Calculated properties

At the r2SCAN level, wurtzite GaN doped with 50% Sc on the cation sites ((0001) film at +2% biaxial strain, one quasi-random Ga24Sc24N48 cell) (remark: not checked against measurements) shows a thickness-extensional coupling factor squared, k_t² of 37.7 %.

At the r2SCAN+rVV10 level, wurtzite Al₀.₆₇Sc₀.₃₃N doped with 4.17% Gd on the cation sites (stress-free, one quasi-random Al30Sc16Gd2N48 cell) (remark: this method missed its lab check) shows a thickness-extensional coupling factor squared, k_t² of 21.8 %.

At the PBEsol level, wurtzite GaN with 6.25% Be on the cation sublattice compensated by V_N on 2.08% of N sites (stress-free, one quasi-random Ga45Be3N47 cell) (remark: not checked against measurements) shows a thickness-extensional coupling factor squared, k_t² of 1.6 %.

At the PBEsol level, ZnO in the wurtzite structure ((0001) film at -2% biaxial strain) (remark: not checked against measurements) shows a thickness-extensional coupling factor squared, k_t² of 4.3 %.

According to PBEsol, wurtzite Al0.75Sc0.25N with B on 8.33% of the cation sites ((0001) film at -3% biaxial strain, one quasi-random Al32Sc12B4N48 cell) (remark: the same calculation in r2SCAN+rVV10 missed its lab check) has a thickness-extensional coupling factor squared, k_t² of 7.8 %.

At the HSE06 level, wurtzite Ga₀.₇₅Sc₀.₂₅N doped with 4.17% B on the cation sites (stress-free, one quasi-random Ga34Sc12B2N48 cell) (remark: not checked against measurements) shows a thickness-extensional coupling factor squared, k_t² of 6.2 %.

At the HSE06 level, (Sr, Sn)-codoped w-GaN with Sr on 25% and Sn on 25% of cation sites (stress-free, one quasi-random Ga24Sr12Sn12N48 cell) (remark: not checked against measurements) shows a thickness-extensional coupling factor squared, k_t² of 4.2 %.

According to r2SCAN, silicon-doped wurtzite Al₀.₇₅Sc₀.₂₅N (6.25% of the cation sites) with 2.08% compensating cation vacancies ((0001) film at -2% biaxial strain, one quasi-random Al32Sc12Si3N48 cell) (remark: the same calculation in r2SCAN+rVV10 missed its lab check) has a thickness-extensional coupling factor squared, k_t² of 8.0 %.